First-principles data

compound & symmetry & system & method & remark & result & experiment \\
\hline
rhombohedral Ta-Co-Ru compound Ta₂Co₃Ru & R3̄m & - & OFR2 & - & N(E) within ~0.4 eV of EF 1.320 states/eV per atom; spin polarization near the Fermi level -11.34 %; largest on-site spin moment 0.581 μB & - \\
monoclinic In₄TeS₃ & Pm & - & HSE06 & doubtful: the k-points may have missed a band edge, or a crossing of bands & computed widest gap in the density of states around EF 1.894 eV; computed energy gap between occupied and unoccupied states 1.894 eV & - \\
tetragonal NpOS & P4/nmm & (100) surface, 3.7 Å thick layer & PBEsol & - & mean nearest-neighbor separation 2.370 Å; vertical distance between the film's topmost and bottommost nuclei 2.752 Å; shortest interatomic contact 2.217 Å & - \\
orthorhombic CsK₂Cl₃ (cesium potassium chloride) & Immm & (010) surface, 6.6 Å thick layer & PBEsol & - & ionisation energy 6.00 eV & - \\
Sn4HfZr3S12 & Pm & - & PBEsol & - & atomic volume 23.0 Å^3/atom & - \\
orthorhombic Pd-Au-Al compound PdAu₂Al₆ & Immm & (001) surface, 19.0 Å thick layer & PET-MAD-S 1.6 (machine-learned potential) & - & E_surf 1.21 J/m2 & - \\
orthorhombic Ru-Co-Ni-Al compound Ru₂Co₂NiAl₅ & Amm2 & - & r2SCAN+rVV10 & - & net spin moment 0.05 μ_B/atom & - \\
trigonal Ca₃N₂ (calcium nitride) & P3̄m1 & (112̄0) surface, 5.8 Å thick layer & HSEsol & doubtful: it includes the strain energy of another functional's geometry & E_surf 1.35 J/m2 & - \\
monoclinic Ga₂Al₃SbP₄ & Cm & - & r²SCAN & - & effective mass of electrons 0.35 m0 & - \\
LaPtInGa2 & P4/nmm & neutral Pt-on-La antisite, 30-atom cell, from the pure elements & r²SCAN & - & E_f 4.08 eV & - \\
rhombohedral BaCu₄As₂ (barium copper arsenide) & R3̄m & (101̄0) surface, 4.8 Å thick layer & HSE06 & - & work function 3.63 eV & - \\
trigonal Mg-In-Ga compound Mg₇In₂Ga & P3m1 & V_Mg⁰ (next to 4 In and 6 Mg), 70-atom supercell, referenced to the pure elements & PET-MAD-S 1.6 (machine-learned potential) & - & E_f 0.82 eV & - \\
As₃Se₄ & - & Sb_As (site 1 of 2) in a sheet, site fraction 1/12 & PBEsol & doubtful & N(E) within ~0.4 eV of EF 0.364 states/eV per atom & - \\
rock-salt YSe & - & - & r2SCAN+rVV10 & - & N(E) within ~0.2 eV of EF 0.491 states/eV per atom; average Fermi velocity 8.568 10⁵ m/s & - \\
monoclinic TaSn₂S₄Se₂ & Cm & - & vdW-DF-cx & - & N(E) within ~0.2 eV of EF 0.229 states/eV per atom & - \\
monoclinic Ti-Ta-Mo compound Ti₂TaMo₆ & C2/m & (100) surface, 7.7 Å thick layer & HSE06 & - & work function 3.86 eV & - \\
SnC & R-3m & - & r2SCAN+rVV10 & doubtful: it includes the strain energy of another functional's geometry & ΔEf 0.76 eV atom⁻¹ & - \\
tetragonal ZrTi₂Nb₂N₅ (zirconium titanium niobium nitride) & I4mm & (110) surface, 6.5 Å thick layer & r²SCAN & - & E_surf 1.46 J/m2 & - \\
tetragonal Ru-Rh-Al compound Ru₆RhAl₇ & P4/mmm & Ni_Ru (site 3 of 3), 8.33% Ni substitution & AM05 & - & N(E) within ~0.4 eV of EF 0.620 states/eV per atom & - \\
tetragonal Co₅GeSi₄ & P4/m & (110) surface, 13.6 Å thick layer & PET-OMat-S (machine-learned potential) & - & E_surf 0.98 J/m2 & - \\
tetragonal Ta-Rh-In compound Ta₄Rh₅In & P4/mmm & - & r2SCAN+rVV10+SOC & - & N(E) within ~0.2 eV of EF 0.695 states/eV per atom & - \\
orthorhombic HfZrCuSi₄ (hafnium zirconium copper silicide) & Cmcm & (001) surface, 9.1 Å thick layer & r2SCAN+SOC & doubtful: it includes the strain energy of another functional's geometry & E_surf 1.88 J/m2 & - \\
monoclinic SrNb₂O₆ (strontium niobium oxide) & C2/m & - & PBEsol & - & static k value 15.3 & SrNb2O6 (P21/c): static permittivity = 20.1 (ceramic, at 6.5 GHz) \\
monoclinic Ti-Ir-Ga compound Ti₈Ir₂Ga & C2/m & (001) surface, 11.9 Å thick layer & PBEsol & - & N(E) within ~0.2 eV of EF 1.086 states/eV per atom & - \\